First-principles data

Sn₂Ga₂Sr (I4/mmm, #139) by r²SCAN -> abs. cross section per particle volume (small sphere in water, 400–700 nm) 9.9 μm²/μm³, abs. cross section per particle volume (small sphere in water, 700–1350 nm) 4.2 μm²/μm³
GaZn₇ (I4/mmm, #139) by r²SCAN -> abs. cross section per particle volume (small sphere in water, 400–700 nm) 6.4 μm²/μm³, abs. cross section per particle volume (small sphere in water, 700–1350 nm) 0.31 μm²/μm³
Cu₂PtPd₃ (Cmmm, #65) by r²SCAN -> abs. cross section per particle volume (small sphere in water, 400–700 nm) 17 μm²/μm³, abs. cross section per particle volume (small sphere in water, 700–1350 nm) 3.0 μm²/μm³
Al₄IrSrSi₂ (P4/mmm, #123) by r²SCAN -> abs. cross section per particle volume (small sphere in water, 400–700 nm) 12 μm²/μm³, abs. cross section per particle volume (small sphere in water, 700–1350 nm) 5.7 μm²/μm³
SnAuV₆ (Pm-3, #200) by r²SCAN -> abs. cross section per particle volume (small sphere in water, 400–700 nm) 12 μm²/μm³, abs. cross section per particle volume (small sphere in water, 700–1350 nm) 3.7 μm²/μm³
AlSrF₆ (Fm-3m, #225) by r²SCAN -> abs. cross section per particle volume (small sphere in water, 400–700 nm) 3.6 μm²/μm³, abs. cross section per particle volume (small sphere in water, 700–1350 nm) 1.3 μm²/μm³
TiHfSbAs (P-6m2, #187) by r²SCAN -> abs. cross section per particle volume (small sphere in water, 400–700 nm) 12 μm²/μm³, abs. cross section per particle volume (small sphere in water, 700–1350 nm) 6.0 μm²/μm³
In₂LaSr (P4/mmm, #123) by r²SCAN -> abs. cross section per particle volume (small sphere in water, 400–700 nm) 21 μm²/μm³, abs. cross section per particle volume (small sphere in water, 700–1350 nm) 5.6 μm²/μm³
Al₂AuRh (Cm, #8) by r²SCAN -> abs. cross section per particle volume (small sphere in water, 400–700 nm) 13 μm²/μm³, abs. cross section per particle volume (small sphere in water, 700–1350 nm) 5.2 μm²/μm³
SrCaCuSb2 (Cmc21) by r²SCAN+rVV10 -> abs. cross section per particle volume (small sphere in water, 400–700 nm) 8.2 μm²/μm³, abs. cross section per particle volume (small sphere in water, 700–1350 nm) 12 μm²/μm³
Al₂Ni₃Fe₃ (Pmmm, #47) by r²SCAN -> abs. cross section per particle volume (small sphere in water, 400–700 nm) 18 μm²/μm³, abs. cross section per particle volume (small sphere in water, 700–1350 nm) 6.1 μm²/μm³
PtRh₂Y₄ (R-3m, #166) by r²SCAN -> abs. cross section per particle volume (small sphere in water, 400–700 nm) 22 μm²/μm³, abs. cross section per particle volume (small sphere in water, 700–1350 nm) 6.4 μm²/μm³
InZnIrNi (F-43m, #216) by r²SCAN -> abs. cross section per particle volume (small sphere in water, 400–700 nm) 21 μm²/μm³, abs. cross section per particle volume (small sphere in water, 700–1350 nm) 6.6 μm²/μm³
MgZr (P-3m1) by r²SCAN -> abs. cross section per particle volume (small sphere in water, 400–700 nm) 14 μm²/μm³, abs. cross section per particle volume (small sphere in water, 700–1350 nm) 4.0 μm²/μm³
TlSr₂Si₂ (Cmmm, #65) by r²SCAN -> abs. cross section per particle volume (small sphere in water, 400–700 nm) 19 μm²/μm³, abs. cross section per particle volume (small sphere in water, 700–1350 nm) 12 μm²/μm³
Hf2AuAl3 (R-3m) by r²SCAN -> abs. cross section per particle volume (small sphere in water, 400–700 nm) 15 μm²/μm³, abs. cross section per particle volume (small sphere in water, 700–1350 nm) 5.3 μm²/μm³
Hf2AgZn (P4mm) by r²SCAN -> abs. cross section per particle volume (small sphere in water, 400–700 nm) 11 μm²/μm³, abs. cross section per particle volume (small sphere in water, 700–1350 nm) 4.8 μm²/μm³
BiGa₂As (P-4m2, #115) by r²SCAN+rVV10 -> abs. cross section per particle volume (small sphere in water, 400–700 nm) 8.4 μm²/μm³, abs. cross section per particle volume (small sphere in water, 700–1350 nm) 2.9 μm²/μm³
BeFe₂P (Fm-3m, #225) by r²SCAN -> abs. cross section per particle volume (small sphere in water, 400–700 nm) 12 μm²/μm³, abs. cross section per particle volume (small sphere in water, 700–1350 nm) 9.3 μm²/μm³
AlAgLa₂ (Pmm2, #25) by r²SCAN -> abs. cross section per particle volume (small sphere in water, 400–700 nm) 18 μm²/μm³, abs. cross section per particle volume (small sphere in water, 700–1350 nm) 4.4 μm²/μm³
AlIrMnV (F-43m, #216) by r²SCAN -> abs. cross section per particle volume (small sphere in water, 400–700 nm) 6.3 μm²/μm³, abs. cross section per particle volume (small sphere in water, 700–1350 nm) 0.85 μm²/μm³
AuTi₃C (Cmcm, #63) by r²SCAN -> abs. cross section per particle volume (small sphere in water, 400–700 nm) 16 μm²/μm³, abs. cross section per particle volume (small sphere in water, 700–1350 nm) 5.1 μm²/μm³
PtMg₄ (Pbam, #55) by r²SCAN -> abs. cross section per particle volume (small sphere in water, 400–700 nm) 20 μm²/μm³, abs. cross section per particle volume (small sphere in water, 700–1350 nm) 3.2 μm²/μm³
Er2Ni2Ga (Immm) by r²SCAN -> abs. cross section per particle volume (small sphere in water, 400–700 nm) 18 μm²/μm³, abs. cross section per particle volume (small sphere in water, 700–1350 nm) 5.5 μm²/μm³